DFT results

r2SCAN+U run on Cs6V2Br5F7 [P4mm, tetragonal] finished: net moment = 0.00 μB/atom